DFT results

DFT-HSE06 gives a magnesium–vacancy defect pair (Mg_Al–V_Al) in wurtzite AlN [P63mc, no. 186] (charge 0, spin 1, about Cs symmetry, nucleus: N with 3 Al at 1.88 to 1.90 Å, 3.56 Å from the atom with the most spin, mean of 2 alike) (remark: the ground state is unsure; may be spin-contaminated) a smallest-magnitude principal value of the ¹⁴N hyperfine tensor of -5.82 MHz, a ¹⁴N HFC principal value A_ii (second largest in magnitude) of -6.10 MHz, a largest-magnitude principal value of the ¹⁴N hyperfine tensor of 50.6 MHz and a core-polarization correction to the ¹⁴N Fermi-contact hyperfine coupling of -18.7 MHz.
DFT-HSE06 gives a fluorine–indium defect pair (F_N–In_Ga) in wurtzite GaN [P63mc, no. 186] (charge +1, spin 1/2, about Cs symmetry, nucleus: N with 3 Ga at 1.92 to 1.93 Å and 1 In at 2.12 Å, 2.12 Å from the atom with the most spin, mean of 2 alike) (remark: this charge is never the stable one) a smallest-magnitude principal value of the ¹⁴N hyperfine tensor of 15.1 MHz, a ¹⁴N HFC principal value A_ii (second largest in magnitude) of 15.2 MHz, a largest-magnitude principal value of the ¹⁴N hyperfine tensor of 24.0 MHz and a core-polarization correction to the ¹⁴N Fermi-contact hyperfine coupling of -2.65 MHz.
DFT-HSE06 gives B on N's site next to Be on B's site in h-BN [P63/mmc] (at the measured lattice, charge 0, spin 1/2, about Cs symmetry, nucleus: N with 3 B at 1.44 to 1.45 Å, 3.33 Å from the atom with the most spin, mean of 2 alike) a smallest-magnitude principal value of the ¹⁴N hyperfine tensor of 1.59 MHz, a ¹⁴N HFC principal value A_ii (second largest in magnitude) of 1.63 MHz, a largest-magnitude principal value of the ¹⁴N hyperfine tensor of 4.00 MHz and a core-polarization correction to the ¹⁴N Fermi-contact hyperfine coupling of -0.65 MHz.